{"formula": "Sc₄PTe₂Se", "sg": "#10", "xc": "DFT-r2SCAN", "interband ε2 (3 eV)": 5.8, "interband ε2 (5 eV)": 8.6}
{"formula": "BaMgIn₂Sn intermetallic", "sg": "#44", "xc": "DFT-r2SCAN", "interband ε2 (3 eV)": 16, "interband ε2 (5 eV)": 4.6}
{"formula": "ErPdCu4", "sg": "F-43m", "xc": "DFT-r2SCAN", "interband ε2 (3 eV)": 11, "interband ε2 (5 eV)": 9.2}
{"formula": "Hf₃Cu₈ intermetallic", "sg": "#62", "xc": "DFT-r2SCAN", "interband ε2 (0.5 eV)": 115, "interband ε2 (0.75 eV)": 73, "interband ε2 (1 eV)": 51, "interband ε2 (1.25 eV)": 36, "interband ε2 (1.5 eV)": 29, "interband ε2 (2 eV)": 19}
{"formula": "BaNiRhCu intermetallic", "sg": "#160", "xc": "DFT-r2SCAN", "interband ε2 (3 eV)": 12, "interband ε2 (5 eV)": 4.6}
{"formula": "copper titanium nitride CuTi₈N₄", "sg": "#12", "xc": "DFT-r2SCAN", "interband ε2 (3 eV)": 13, "interband ε2 (5 eV)": 9.2}
{"formula": "Sr2ZnAl3", "sg": "Pmm2", "xc": "DFT-r2SCAN", "interband ε2 (3 eV)": 13, "interband ε2 (5 eV)": 4.1}
{"formula": "ZrTaZn₄ intermetallic", "sg": "#216", "xc": "DFT-r2SCAN", "interband ε2 (0.5 eV)": 69, "interband ε2 (0.75 eV)": 46, "interband ε2 (1 eV)": 46, "interband ε2 (1.25 eV)": 30, "interband ε2 (1.5 eV)": 30, "interband ε2 (2 eV)": 17}
{"formula": "Ti₈CN₇", "sg": "#225", "xc": "DFT-r2SCAN", "interband ε2 (3 eV)": 4.1, "interband ε2 (5 eV)": 8.7}
{"formula": "ScMgPd4Ga2", "sg": "P4/mmm", "xc": "DFT-r2SCAN", "interband ε2 (0.5 eV)": 45, "interband ε2 (0.75 eV)": 15, "interband ε2 (1 eV)": 8.0, "interband ε2 (1.25 eV)": 5.7, "interband ε2 (1.5 eV)": 6.2, "interband ε2 (2 eV)": 10}
{"formula": "Pt₂ZnGa₄ intermetallic", "sg": "#166", "xc": "DFT-r2SCAN", "interband ε2 (0.5 eV)": 77, "interband ε2 (0.75 eV)": 64, "interband ε2 (1 eV)": 41, "interband ε2 (1.25 eV)": 24, "interband ε2 (1.5 eV)": 14, "interband ε2 (2 eV)": 9.4}
{"formula": "AgInGa₂ intermetallic", "sg": "#11", "xc": "DFT-r2SCAN", "interband ε2 (0.5 eV)": 102, "interband ε2 (0.75 eV)": 55, "interband ε2 (1 eV)": 46, "interband ε2 (1.25 eV)": 42, "interband ε2 (1.5 eV)": 36, "interband ε2 (2 eV)": 27}
{"formula": "CaBi", "sg": "P63/mmc", "xc": "r²SCAN+rVV10", "interband ε2 (3 eV)": 5.5, "interband ε2 (5 eV)": 8.0}
{"formula": "CaSn₃ intermetallic", "sg": "#221", "xc": "DFT-r2SCAN", "interband ε2 (0.5 eV)": 203, "interband ε2 (0.75 eV)": 140, "interband ε2 (1 eV)": 87, "interband ε2 (1.25 eV)": 47, "interband ε2 (1.5 eV)": 39, "interband ε2 (2 eV)": 19}
{"formula": "Ti₈In₄CN₃", "sg": "#164", "xc": "DFT-r2SCAN", "interband ε2 (0.5 eV)": 46, "interband ε2 (0.75 eV)": 33, "interband ε2 (1 eV)": 28, "interband ε2 (1.25 eV)": 25, "interband ε2 (1.5 eV)": 24, "interband ε2 (2 eV)": 22}
{"formula": "LiBa2Pd4Bi3", "sg": "P-4m2", "xc": "r²SCAN+rVV10", "interband ε2 (0.5 eV)": 46, "interband ε2 (0.75 eV)": 31, "interband ε2 (1 eV)": 23, "interband ε2 (1.25 eV)": 17, "interband ε2 (1.5 eV)": 14, "interband ε2 (2 eV)": 9.3}
{"formula": "scandium palladium germanide Sc₃Pd₄Ge₄", "sg": "#71", "xc": "DFT-r2SCAN", "interband ε2 (3 eV)": 15, "interband ε2 (5 eV)": 7.7}
{"formula": "strontium copper silicide SrCu₆Si₂", "sg": "#123", "xc": "DFT-r2SCAN", "interband ε2 (0.5 eV)": 39, "interband ε2 (0.75 eV)": 53, "interband ε2 (1 eV)": 37, "interband ε2 (1.25 eV)": 26, "interband ε2 (1.5 eV)": 18, "interband ε2 (2 eV)": 13}
{"formula": "lanthanum ruthenium iridium boride LaRuIrB₂", "sg": "#119", "xc": "DFT-r2SCAN", "interband ε2 (0.5 eV)": 41, "interband ε2 (0.75 eV)": 21, "interband ε2 (1 eV)": 15, "interband ε2 (1.25 eV)": 13, "interband ε2 (1.5 eV)": 10, "interband ε2 (2 eV)": 13}
{"formula": "FeIrPt₂ intermetallic", "sg": "#65", "xc": "DFT-r2SCAN", "interband ε2 (0.5 eV)": 101, "interband ε2 (0.75 eV)": 59, "interband ε2 (1 eV)": 42, "interband ε2 (1.25 eV)": 40, "interband ε2 (1.5 eV)": 37, "interband ε2 (2 eV)": 29}
{"formula": "MgPd₅Al intermetallic", "sg": "#123", "xc": "DFT-r2SCAN", "interband ε2 (0.5 eV)": 42, "interband ε2 (0.75 eV)": 29, "interband ε2 (1 eV)": 21, "interband ε2 (1.25 eV)": 20, "interband ε2 (1.5 eV)": 19, "interband ε2 (2 eV)": 18}
{"formula": "LaY₂Pd₂Al₇ intermetallic", "sg": "#166", "xc": "DFT-r2SCAN", "interband ε2 (0.5 eV)": 65, "interband ε2 (0.75 eV)": 39, "interband ε2 (1 eV)": 29, "interband ε2 (1.25 eV)": 17, "interband ε2 (1.5 eV)": 17, "interband ε2 (2 eV)": 22}
{"formula": "titanium tantalum boride TiTaB₃", "sg": "#63", "xc": "DFT-r2SCAN", "interband ε2 (3 eV)": 15, "interband ε2 (5 eV)": 11}
{"formula": "CoAl₆ intermetallic", "sg": "#63", "xc": "DFT-r2SCAN", "interband ε2 (0.5 eV)": 105, "interband ε2 (0.75 eV)": 85, "interband ε2 (1 eV)": 62, "interband ε2 (1.25 eV)": 55, "interband ε2 (1.5 eV)": 49, "interband ε2 (2 eV)": 37}
{"formula": "CoNi₂ intermetallic", "sg": "#71", "xc": "DFT-r2SCAN", "interband ε2 (0.5 eV)": 73, "interband ε2 (0.75 eV)": 63, "interband ε2 (1 eV)": 42, "interband ε2 (1.25 eV)": 35, "interband ε2 (1.5 eV)": 26, "interband ε2 (2 eV)": 23}
{"formula": "TiAg₂ intermetallic", "sg": "#191", "xc": "DFT-r2SCAN", "interband ε2 (3 eV)": 9.9, "interband ε2 (5 eV)": 6.8}
{"formula": "Ca₂Ag₄InSn₃ intermetallic", "sg": "#115", "xc": "DFT-r2SCAN", "interband ε2 (0.5 eV)": 66, "interband ε2 (0.75 eV)": 40, "interband ε2 (1 eV)": 26, "interband ε2 (1.25 eV)": 15, "interband ε2 (1.5 eV)": 17, "interband ε2 (2 eV)": 9.2}
{"formula": "calcium tin antimonide CaSnSb", "sg": "#129", "xc": "r²SCAN+rVV10", "interband ε2 (0.5 eV)": 4.4, "interband ε2 (0.75 eV)": 4.2, "interband ε2 (1 eV)": 6.8, "interband ε2 (1.25 eV)": 12, "interband ε2 (1.5 eV)": 13, "interband ε2 (2 eV)": 10}
{"formula": "CaY₃Mg₈ intermetallic", "sg": "#156", "xc": "DFT-r2SCAN", "interband ε2 (3 eV)": 8.5, "interband ε2 (5 eV)": 4.9}
{"formula": "Ba₂Au₄Ge₃Sb", "sg": "#115", "xc": "DFT-r2SCAN", "interband ε2 (0.5 eV)": 69, "interband ε2 (0.75 eV)": 39, "interband ε2 (1 eV)": 28, "interband ε2 (1.25 eV)": 18, "interband ε2 (1.5 eV)": 15, "interband ε2 (2 eV)": 12}
{"formula": "YPdSi2", "sg": "Cmcm", "xc": "DFT-r2SCAN", "interband ε2 (3 eV)": 12, "interband ε2 (5 eV)": 8.3}
{"formula": "Ti2Sb", "sg": "Pnma", "xc": "DFT-r2SCAN", "interband ε2 (3 eV)": 11, "interband ε2 (5 eV)": 9.4}